First-principles data

With r2SCAN on HSE06 geometries, we obtain for $\mathrm{Cr_{Al}}$ in alpha-Al$_{2}$O$_{3}$ [R$\bar{3}$c] (charge -1, spin 2, about C1 symmetry, nucleus: Al with 6 O at 1.81 to 1.99 Å, 3.2 Å from the atom with the most spin) (remark: the isotropic part lacks core polarization) a ²⁷Al isotropic hyperfine coupling constant of 3.23 MHz and an axial part b of the aluminum-27 hyperfine interaction (A∥ = A$_{iso}$ + 2b) of 0.64 MHz.
Calculations on the $\mathrm{Si_{As}}$–$\mathrm{V_{B}}$ pair in cubic BAs (ground-state structure at each charge state q) with hybrid DFT (HSE06) (remark: not checked against measurements) yield a change in defect formation energy at -1.5% volumetric strain under hydrostatic deformation, charge state -1, Fermi level at the VBM of -54 meV, a change in defect formation energy at +1.5% volumetric strain under hydrostatic deformation, charge state -1, Fermi level at the VBM of 40 meV, a ΔE$_{f}$ at -2% biaxial strain in the (001) plane, lowest-energy defect orientation, q = -1, E$_{F}$ = E$_{VBM}$ of -497 meV, a ΔE$_{f}$ at +2% biaxial strain in the (001) plane, lowest-energy defect orientation, q = -1, E$_{F}$ = E$_{VBM}$ of -257 meV, a formation energy at -1% strain under [110] uniaxial stress relative to the unstrained crystal, charge state -1, energetically most favourable orientation, Fermi level at the valence band maximum of -176 meV and a formation energy at +1% strain under [110] uniaxial stress relative to the unstrained crystal, charge state -1, energetically most favourable orientation, Fermi level at the valence band maximum of -107 meV.
With PBEsol (partly with r2SCAN force constants) + T-matrix and Boltzmann transport, we obtain for $\mathrm{Zr_{Zn}}$ in ZnInGaO$_{4}$ [R3m] (ordered host, 1×10²⁰ defects per cm³ in charge state +2, excluding free-carrier scattering) (remark: the same calculation in r2SCAN missed its lab check on dopants that give free carriers; the real, disordered material conducts heat much less well) a ⟨τ$_{ph}$-def⁻¹⟩ at 1.5 THz (mass difference only) of 0.12 ns⁻¹.
With rev-vdW-DF2, we obtain for the reaction Al(CH3)2Cl* → Al(CH3)Cl* + CH3* on Al/Ni-terminated NiAl(110) precovered with 3.2 CH2CHCH2 per nm² (0.94 nm² cell) (remark: this method missed its lab check on clean surfaces' barriers; the barrier may be too high, as the path starts above the reactants' lowest state; the saddle has no imaginary mode on a rigid slab) an activation energy (E$_{a}$) relative to the adsorbed reactant state of 0.66 eV, an apparent activation barrier, referenced to the gas-phase reactant of -0.46 eV and a transition-state energy relative to that on the clean surface, both referenced to the gas phase of 0.43 eV.
With PBEsol on HSE06 geometries, we obtain for Hf on Y's site next to a vacancy of O in cubic Y2O3 [Ia-3] (charge 0, spin 1/2, on the Y site with 6 O at a mean 2.28 Å, about C1 symmetry, nucleus: Y with 5 O at 2.27 to 2.34 Å, 3.92 Å from the atom with the most spin) (remark: hardly checked against measurements for such a metal; the orbital term is left out, and may be large; the isotropic part lacks core polarization) a ⁸⁹Y Fermi contact coupling a$_{iso}$ of -61.8 MHz and an A$_{dip}$(⁸⁹Y) (A∥ = A$_{iso}$ + 2A_dip) of -2.94 MHz.
Calculations on the reaction O3* → O2* + O* on Rh(211) precovered with 7.5 O per nm² (1.07 nm² cell) with rev-vdW-DF2 (remark: not checked against measurements; a stray imaginary mode, so a lower structure may lie near; an adsorbed state may be short-lived; it may split as it lands) yield a surface reaction energy ΔE, each adsorbate in its own cell of -1.88 eV.
Calculations on a freestanding ZrO$_{2}$ membrane with (100) faces and 6 cation layers, derived from the polar oIII polymorph (Pca2_1) (polar c axis, 1×2 cell, bare, Ce-doped with 1 Ce replacing Zr per 51 Å² cell, dopants in the second cation layer) with r2SCAN+rVV10 (remark: this method missed its lab check; the doped film is only metastable with the dopants in the middle) yield a Ce segregation energy from the middle of the slab, negative values favourable of -0.063 eV per Ce.
Calculations on interstitial Fe in a-SiN:H with 20 at.% H (0 charge state, average over supercells) with DFT (r2SCAN) (remark: not checked against measurements; the glass is a bond-switching model; the glass settles at the lowest site, which raises the barrier; a lower path may be missing; the guest binds to a flaw of the glass in some cells) yield a barrier for 10 Å migration out of its deepest site of 2.68 eV.
With r2SCAN+rVV10, we obtain for Hf-doped wurtzite Al$_{0.75}$Sc$_{0.25}$N with Hf on 6.25% of cation sites and charge-compensating vacancies on 2.08% of cation sites ((0001) film, ε$_{xx}$ = ε$_{yy}$ = -1%, single SQS cell (Al$_{32}$Sc$_{12}$Hf$_{3}$N$_{48}$), lowest unconstrained switching pathway found, 48 f.u. switched) (remark: not checked against measurements) a ΔE$_{sw}$ (switching barrier) of 64.9 meV per formula unit.
With PBEsol ΔSCF on r2SCAN+rVV10 geometries, we obtain for an O atom (bonded to C, and to Zn of the surface; O-C 1.30 Å, O-surface Zn 2.07 Å) of intact adsorbed Mo(CO)6 on hydroxylated wurtzite ZnO(0001) surface with 5.6 OH per nm² in bridge sites (coverage 0.92 × 10¹⁴ cm⁻²) (remark: not checked against measurements; the slab has an unscreened polarization field; a bond of the surface opens) a core-level O 1s binding-energy shift relative to O bonded to C in gaseous hexacarbonylmolybdenum of -5.66 eV.
With DFT (r2SCAN), we obtain for an O atom (bonded to 2 Ga and 1 Zn; 2.77 Å from the defect) (the lower in coupling of 2 such) at an O vacancy holding two H (charge 0; as two H on metals; the missing O was bonded to 1 Ga and 3 Zn; nearest metals Zn at 1.6 Å, Ga at 2.0 Å, Zn at 2.2 Å, Zn at 2.3 Å and Ga at 3.3 Å) in Ga-Zn-O in the amorphous phase (Ga:Zn at. ratio 1:5) (remark: such values missed their lab check; a learned potential made the glass) a ¹⁷O C_Q of 4.98 MHz and an asymmetry parameter of the nuclear quadrupole interaction of 0.47.
Calculations on Mn substituting for Ti at the (101) twin boundary in C54 TiSi$_{2}$ (coverage of 2.49 solute atoms per nm², with c the longest axis and a the shortest) with DFT (r2SCAN) (remark: the functionals differ on the solute's moment) yield a magnetic moment of the Mn solute of 1.97 μ_B.